the intermediate in the aqueous cleavage of the Cd-Se bond of Cd(OH)(H2O)2-SeH (a cluster model of CdSe) by HBr, 3 further explicit waters, etchant at 1 mol/L, its parts already together, a path on which the metal first binds the new group; at this point: with the bond whole and a new group other than water on the metal / ωB97M-V/SMD//B3LYP-D4 / Wiberg bond index of the Cd–Se bond to the leaving group: 0.40 / intrinsic atomic orbital partial charge on the central cadmium atom: 1.39 e / IAO partial charge of the leaving selenium atom: -0.72 e / bond order (Wiberg) of the new Cd–Br linkage: 0.27